titania-II, under biaxial strain of +3% in the (010) plane, other dimensions fixed by DFT-PBE -> lowest q = 0 optical phonon frequency ν_opt (minus sign if imaginary) -95.17 cm-1, mean high-frequency relative permittivity 7.655, long-wavelength refractive index n∞ averaged over polarisation directions 2.767 [measured: unstrained TiO2 (phase not stated): refractive index = 2.9 (at 488 nm, 298 K); unstrained TiO2 (rutile, P42/mnm): electronic permittivity = 7.37 (weighted mean over directions)]
ordered W0.5Mo0.5Se2, free-standing 2D crystal, uniaxial strain εyy = +2.25%, y in-plane and ⊥ shortest lattice vector by Stillinger-Weber (force field) -> lowest q = 0 optical phonon frequency ν_opt (minus sign if imaginary) 120.3 cm-1
La2GaAlO6 (space group R-3) by SevenNet-0+D3(BJ) (machine-learned potential) -> lowest q = 0 optical phonon frequency ν_opt (minus sign if imaginary) 27.43 cm-1
hcp cadmium metal, under biaxial strain of +2% in the (0001) plane, other dimensions fixed by DFT-PBE -> lowest q = 0 optical phonon frequency ν_opt (minus sign if imaginary) 30.91 cm-1
ordered W0.5Mo0.5Te2, free-standing 2D crystal, both in-plane lattice constants changed by +2.4% by DFT-PBE -> lowest q = 0 optical phonon frequency ν_opt (minus sign if imaginary) 68.27 cm-1
indium(III) fluoride (space group R-3c, no. 167) by DFT-PBEsol -> lowest q = 0 optical phonon frequency ν_opt (minus sign if imaginary) 109.9 cm-1, mean high-frequency relative permittivity 2.344, long-wavelength refractive index n∞ averaged over polarisation directions 1.531, Δn (ne − no) 0.017 [measured: refractive index = 1.453 (at 589 nm, only one index listed)]
ordered Hf0.5Ti0.5B (space group P21/m, no. 11) by DFT (LDA) -> lowest q = 0 optical phonon frequency ν_opt (minus sign if imaginary) 159.5 cm-1
BaFe2HfO6 (space group P4/mmm, no. 123) by MACE-MPA-0 (machine-learned potential) -> lowest q = 0 optical phonon frequency ν_opt (minus sign if imaginary) -209.2 cm-1
rutile zinc difluoride by MACE-MPA-0 (machine-learned potential) -> lowest q = 0 optical phonon frequency ν_opt (minus sign if imaginary) 79.18 cm-1
ordered Cd0.5Zn0.5Se0.5Te0.5 (space group P3m1, no. 156) by DFT-PBE -> lowest q = 0 optical phonon frequency ν_opt (minus sign if imaginary) -27.71 cm-1
ordered AuInSe0.5S1.5 (space group C2, no. 5) by DFT-PBEsol -> lowest q = 0 optical phonon frequency ν_opt (minus sign if imaginary) 43.20 cm-1
ordered GaP0.5As0.5 (space group P-4m2, no. 115) by DFT-PBE -> lowest q = 0 optical phonon frequency ν_opt (minus sign if imaginary) 69.89 cm-1
Cu3IBr2 (space group P-3m1, no. 164) by MACE-MPA-0 (machine-learned potential) -> lowest q = 0 optical phonon frequency ν_opt (minus sign if imaginary) -50.34 cm-1
BaTaO3 (space group Pm-3m, no. 221), +1.5% (111) biaxial strain by PET-OMAD-S (machine-learned potential) -> lowest q = 0 optical phonon frequency ν_opt (minus sign if imaginary) 98.75 cm-1
Cu3SiTe (space group Pmmm) by PET-OMAD-S (machine-learned potential) -> lowest q = 0 optical phonon frequency ν_opt (minus sign if imaginary) -123.0 cm-1
ordered GeS0.5Se0.5 (space group R-3m, no. 166) by DFT-PBEsol -> lowest q = 0 optical phonon frequency ν_opt (minus sign if imaginary) -83.35 cm-1